1. YAgZnIn (F-43m): r²SCAN ħω_p 5.70 eV, √⟨v_F²⟩ 9.52 ×10⁵ m/s, ρλ 14.6 ×10⁻¹⁶ Ω m²
2. Pt6GaSi (I-42m): r²SCAN ħω_p 3.49 eV, √⟨v_F²⟩ 3.55 ×10⁵ m/s, ρλ 15.3 ×10⁻¹⁶ Ω m², minimum plasma frequency 3.19 eV, highest plasma frequency ω_p in any direction 3.63 eV, resistivity × MFP along the best axis 14.2 ×10⁻¹⁶ Ω m²
3. Mg4Pt5Cu (P4/mmm): r²SCAN ħω_p 6.80 eV, √⟨v_F²⟩ 10.1 ×10⁵ m/s, ρλ 11.5 ×10⁻¹⁶ Ω m², minimum plasma frequency 6.65 eV, highest plasma frequency ω_p in any direction 6.87 eV, resistivity × MFP along the best axis 10.8 ×10⁻¹⁶ Ω m²
4. NbPtCu (P-6m2): r²SCAN ħω_p 6.20 eV, √⟨v_F²⟩ 5.86 ×10⁵ m/s, ρλ 7.80 ×10⁻¹⁶ Ω m², minimum plasma frequency 5.72 eV, highest plasma frequency ω_p in any direction 7.06 eV, resistivity × MFP along the best axis 6.07 ×10⁻¹⁶ Ω m²
5. MnInZrS3 (Cmcm): r²SCAN ħω_p 2.13 eV, √⟨v_F²⟩ 3.77 ×10⁵ m/s, ρλ 44.0 ×10⁻¹⁶ Ω m², minimum plasma frequency 0.63 eV, highest plasma frequency ω_p in any direction 2.88 eV, resistivity × MFP along the best axis 25.6 ×10⁻¹⁶ Ω m²
6. CrTi3Te6 (R-3): r²SCAN ħω_p 1.40 eV, √⟨v_F²⟩ 1.81 ×10⁵ m/s, ρλ 49.0 ×10⁻¹⁶ Ω m², minimum plasma frequency 0.95 eV, highest plasma frequency ω_p in any direction 1.58 eV, resistivity × MFP along the best axis 38.8 ×10⁻¹⁶ Ω m²
7. LaAuZn2Al (Imm2): r²SCAN ħω_p 4.72 eV, √⟨v_F²⟩ 5.71 ×10⁵ m/s, ρλ 13.7 ×10⁻¹⁶ Ω m², minimum plasma frequency 4.05 eV, highest plasma frequency ω_p in any direction 5.12 eV, resistivity × MFP along the best axis 11.5 ×10⁻¹⁶ Ω m²
8. Sc3P2S (Immm): r²SCAN ħω_p 4.36 eV, √⟨v_F²⟩ 7.15 ×10⁵ m/s, ρλ 18.8 ×10⁻¹⁶ Ω m², minimum plasma frequency 4.15 eV, highest plasma frequency ω_p in any direction 4.60 eV, resistivity × MFP along the best axis 17.4 ×10⁻¹⁶ Ω m²